compound & symmetry & system & functional & result & measured \\
\hline
LiAuI$_4$ & P2$_1$/c, No. 14 & - & PBE & ρ$_{calc}$ 5.35 g/cm^3; energy above the convex hull of competing phases 11 meV per atom; cohesive energy 2.10 eV per atom & - \\
Ta$_2$Os$_3$Be & P6$_3$/mmc, No. 194 & - & r²SCAN & ρ$_{calc}$ 17.83 g/cm^3; cohesive energy 7.56 eV per atom; DOS(E$_F$) 0.57 per eV per atom & - \\
TiCrH$_4$ & P4/mmm, No. 123 & - & r²SCAN & ρ$_{calc}$ 4.13 g/cm^3; energy above the convex hull of competing phases -5 meV per atom; cohesive energy 3.20 eV per atom; DOS(E$_F$) 0.24 per eV per atom & - \\
CeNiAs & P6$_3$/mmc, No. 194 & - & r²SCAN & ρ$_{calc}$ 7.75 g/cm^3; energy above the convex hull of competing phases 30 meV per atom; cohesive energy 4.97 eV per atom; DOS(E$_F$) 0.62 per eV per atom & - \\
SnSeS & P3m1, No. 156 & - & r²SCAN & ρ$_{calc}$ 4.88 g/cm^3; energy above the convex hull of competing phases 14 meV per atom & - \\
AlTaO$_4$ & F$\bar{4}$3m, No. 216 & - & r²SCAN & ρ$_{calc}$ 3.19 g/cm^3; energy above the convex hull of competing phases 136 meV per atom; cohesive energy 6.89 eV per atom & AlTaO4 (alumotantite, Pbcn): density = 7.47 g/cm³ \\
ThCo$_2$Si$_2$ & I4/mmm, No. 139 & - & r²SCAN & ρ$_{calc}$ 8.62 g/cm^3; energy above the convex hull of competing phases -110 meV per atom; cohesive energy 5.69 eV per atom; DOS(E$_F$) 0.52 per eV per atom & - \\
CsNaAs2O6 & P1 & - & r²SCAN & ρ$_{calc}$ 3.55 g/cm^3; cohesive energy 4.08 eV per atom & - \\
Ba$_2$CoTi$_2$O$_7$ & C2/c, No. 15 & - & r²SCAN+U & ρ$_{calc}$ 5.08 g/cm^3; energy above the convex hull of competing phases 159 meV per atom & - \\
GdYN$_2$ & R$\bar{3}$m, No. 166 & - & PBE & ρ$_{calc}$ 7.53 g/cm^3; energy above the convex hull of competing phases 3 meV per atom; cohesive energy 6.23 eV per atom; DOS(E$_F$) 0.02 per eV per atom & - \\
Pa$_3$TaSb$_5$ & P6$_3$/mcm, No. 193 & - & r²SCAN+rVV10 & ρ$_{calc}$ 11.08 g/cm^3; energy above the convex hull of competing phases 22 meV per atom; cohesive energy 5.32 eV per atom; DOS(E$_F$) 0.70 per eV per atom & - \\
LaMnSbO & P4/nmm, No. 129 & - & PBE & ρ$_{calc}$ 6.46 g/cm^3; energy above the convex hull of competing phases -14 meV per atom; cohesive energy 5.19 eV per atom & - \\
La$_2$Pd$_7$Au$_3$ & R3m, No. 160 & without spin polarization & r²SCAN+rVV10 & ρ$_{calc}$ 12.23 g/cm^3; cohesive energy 4.89 eV per atom; DOS(E$_F$) 0.514 per eV per atom & - \\
CsCdSb & I4$_1$md, No. 109 & - & HSEsol & ρ$_{calc}$ 5.50 g/cm^3; energy above the convex hull of competing phases 142 meV per atom & - \\
RbIn$_2$Cl$_2$F$_5$ & I4/mmm, No. 139 & - & r²SCAN+rVV10 & ρ$_{calc}$ 3.97 g/cm^3; energy above the convex hull of competing phases 83 meV per atom; cohesive energy 3.81 eV per atom & - \\
Fe2VBr6 & P2/m & - & r²SCAN+rVV10 & ρ$_{calc}$ 4.83 g/cm^3; energy above the convex hull of competing phases 41 meV per atom; cohesive energy 3.48 eV per atom & - \\
3R-Nb$_2$CS$_2$ & - & - & r²SCAN+rVV10 & ρ$_{calc}$ 5.44 g/cm^3; cohesive energy 6.53 eV per atom; DOS(E$_F$) 0.31 per eV per atom & - \\
CrNbF$_6$ & P$\bar{1}$, No. 2 & - & r²SCAN+U & ρ$_{calc}$ 3.72 g/cm^3 & - \\
CeCuSi2 & Cmcm & - & r²SCAN & ρ$_{calc}$ 5.98 g/cm^3; energy above the convex hull of competing phases 8 meV per atom; cohesive energy 4.92 eV per atom; DOS(E$_F$) 0.49 per eV per atom & - \\
BaPo$_2$ & I4/mcm, No. 140 & - & r²SCAN+rVV10 & ρ$_{calc}$ 7.40 g/cm^3; energy above the convex hull of competing phases 28 meV per atom; cohesive energy 3.60 eV per atom & - \\
Pa$_2$RhSb$_4$ & P$\bar{4}$m2, No. 115 & - & PBE & ρ$_{calc}$ 9.87 g/cm^3; energy above the convex hull of competing phases 6 meV per atom; cohesive energy 4.97 eV per atom; DOS(E$_F$) 0.49 per eV per atom & - \\
TaNb$_2$S$_6$ & R$\bar{3}$m, No. 166 & - & r²SCAN+D3 & ρ$_{calc}$ 5.30 g/cm^3; energy above the convex hull of competing phases 38 meV per atom; DOS(E$_F$) 0.59 per eV per atom & - \\
perovskite NdCrO$_3$ & - & - & HSE06 & ρ$_{calc}$ 7.08 g/cm^3; energy above the convex hull of competing phases -99 meV per atom & density = 7.088 g/cm³ (perovskite, from unit-cell volume) \\
CaPtZn & Pnma, No. 62 & - & r²SCAN & ρ$_{calc}$ 8.47 g/cm^3; energy above the convex hull of competing phases -31 meV per atom; cohesive energy 3.94 eV per atom; DOS(E$_F$) 0.33 per eV per atom & - \\
CsLi$_2$BP$_2$ & I4/mmm, No. 139 & - & r²SCAN & ρ$_{calc}$ 2.71 g/cm^3; energy above the convex hull of competing phases 58 meV per atom; cohesive energy 3.40 eV per atom & - \\
r-BS & - & - & r²SCAN+rVV10 & ρ$_{calc}$ 2.59 g/cm^3; energy above the convex hull of competing phases -47 meV per atom; cohesive energy 5.18 eV per atom & - \\
ScAlO$_3$ & C2/c, No. 15 & - & PBE & ρ$_{calc}$ 3.47 g/cm^3; cohesive energy 6.63 eV per atom & ScAlO3 (perovskite, Pnma): density = 4.28 g/cm³ \\
SrHfN2 & P4/nmm & - & r²SCAN & ρ$_{calc}$ 7.33 g/cm^3; cohesive energy 6.05 eV per atom & - \\
Li$_2$RhCdSn & R3m, No. 160 & - & r²SCAN+rVV10 & ρ$_{calc}$ 7.00 g/cm^3; cohesive energy 3.17 eV per atom; DOS(E$_F$) 0.344 per eV per atom & - \\
Na$_2$Mn(SO$_4$)F$_2$ & P$\bar{1}$, No. 2 & - & r²SCAN & ρ$_{calc}$ 3.09 g/cm^3; cohesive energy 4.38 eV per atom & - \\
La$_2$TmMg & P4/mmm, No. 123 & - & PBE & ρ$_{calc}$ 6.02 g/cm^3; DOS(E$_F$) 1.29 per eV per atom & - \\
Mg3TeSeS & Cc & - & r²SCAN+rVV10 & ρ$_{calc}$ 3.20 g/cm^3; energy above the convex hull of competing phases 37 meV per atom; cohesive energy 3.65 eV per atom & - \\